Computed values

r2SCAN predicts that ordered Mg0.5Zn0.5S (P-4m2, No. 115) has a volume of 21.1 Å³ per atom.

HSE06 predicts that Mo6InLi11O24 (P1, No. 1) has a theoretical least direct gap of 4.01 eV, a theoretical band gap with spin-orbit coupling of 4.00 eV, a density of 3.28 g/cm³ and an energy above competing phases of 33 meV/atom.

r2SCAN predicts that Ni3Co (P-3m1, No. 164) has a density of 9.24 g/cm³, an energy above competing phases of 14 meV/atom, a cohesive energy of 4.67 eV/atom and a states at Fermi level of 0.97 per eV per atom.

r2SCAN+rVV10 predicts that AlRh2Ni2NaKSi3 (001) (P4/nmm, No. 129) (no spin) has a surface energy of 0.15 J/m².